Calculated properties

Compound; Symmetry; Method; Result; lab value
La5B4N9; Pbcm; DFT-r2SCAN; "D_calc 6.01 g/cm^3; decomposition energy ΔEd (compound minus competing phases) 3 meV/atom; cohesive energy per atom 6.43 eV/atom"; La5B4N9 (orthorhombic): density = 6 g/cm³ (single crystal, X-ray density)
LiPt₄Sc₃; P4/mmm, #123; r2SCAN+rVV10; "D_calc 11.70 g/cm^3; decomposition energy ΔEd (compound minus competing phases) 3 meV/atom; cohesive energy per atom 6.01 eV/atom; total density of states (TDOS) at EF 0.30 per eV per atom"; -